Calculated properties

crystal & space group & case & theory & remark & result \\
\hline
CdAlBiTe & R3m & - & strained cells' levels (r2SCAN, without spin-orbit coupling) & - & electrons' deformation potential 6.6 eV \\
NaLiMgGe & F$\bar{4}$3m & - & Meep, on r2SCAN+rVV10 with the gap of HSE06 & - & wire-grid extinction ratio at 248 nm 21.5 dB; wire-grid transmittance at 248 nm 56 % \\
Hf$_3$SnN & Cmcm & - & DFT-PBEsol & - & volume 17.3 Å³ per atom \\
LiSbS & P4/nmm & - & HSEsol & - & formation energy -0.78 eV per atom \\
K$_2$Ce$_2$Se$_5$ & Cmce & - & DFT-r2SCAN & - & depth of absorption at 30.4 nm by TDDFT 53.2 nm; depth of absorption at 58.4 nm by TDDFT 15.5 nm; reflectance at 30.4 nm by TDDFT 0.65 %; reflectance at 58.4 nm by TDDFT 3 % \\
Co4Ga3Ge & R3 & - & DFT-r2SCAN & - & largest atomic moment 0.98 μB; magnetisation 0.38 T; size of the spin polarisation at Fermi level 72 %; lead of parallel spins over the best other order 21 meV per magnetic atom \\
Ga$_5$As$_3$Se$_3$ & Cm & temperature: 300, grain: 20 & Boltzmann equation in the hybrid HSE06 & - & mean lattice thermal conductivity at 300 K by the Boltzmann equation in HSE06 10.38 W/(m K); lattice thermal conductivity in its worst direction at 300 K by the Boltzmann equation in HSE06 9.29 W/(m K); ratio of the best direction's lattice thermal conductivity to the worst's at 300 K by the Boltzmann equation in HSE06 1.24; mean width of the phonons, as a share of their frequency, at 300 K by the Boltzmann equation in HSE06 0.60 %; share of the lattice thermal conductivity that is tunnelling between modes at 300 K by the Boltzmann equation in HSE06 1.00 %; mean lattice thermal conductivity in HSE06 at 300 K in grains of 20 nm 2.17 W/(m K) \\
ilmenite NaBiO3 & R-3 & - & r2SCAN+U, Reuss's bound at 300 K & - & Reuss bulk modulus at 300 K by r2SCAN+U 54.3 GPa \\
β-HfB$_2$O$_5$ & - & - & r2SCAN0 & - & electronic permittivity 3.49; lowest optical vibration at Γ 117 cm⁻¹; highest vibration at Γ, with the longitudinal shift 1360 cm⁻¹ \\
Ba$_2$SrWO$_6$ & C2/m & - & DFT-r2SCAN & - & density 6.73 g/cm³; energy above competing phases -37 meV/atom; cohesive energy 6.08 eV/atom \\
Ti$_3$Ta & Imm2 & - & DFT-r2SCAN & - & volume 17.6 Å³ per atom \\
Li$_3$BS$_3$ & Pnma & - & HSE06+D3 & - & computed band gap 4.03 eV \\
Ca2ZrN2 & P-3m1 & - & isotropic Eliashberg theory in PBEsol & - & superconducting temperature by isotropic Eliashberg theory 0.0 K \\
TlNi$_3$O$_6$ & C2/m & - & DFT-r2SCAN & - & volume 11.7 Å³ per atom \\
Sc$_5$Rh$_2$In$_4$ & Pbam & - & r2SCAN, for the best-conducting or the mean polarisation & above a zero of ε1 at 2.07 eV that is too damped to count & energy of the lowest plasmon for the best-conducting or the mean polarisation 12.54 eV \\
La$_2$SnTe & C2/c & - & DFT-r2SCAN & - & volume 35.5 Å³ per atom \\